Calculated properties

r2SCAN + T-matrix and Boltzmann transport gives Au on C's site in 3C-SiC (F-43m) (charge +3, no free-carrier scattering) (remark: this method missed its lab check on dopants that give free carriers; the defect's scattering is probably a little low) a defect concentration for a 10% reduction in lattice thermal conductivity at 300 K of 2.8e+18 cm⁻³ and a defect concentration for a 50% reduction in lattice thermal conductivity at 300 K of 3.9e+19 cm⁻³.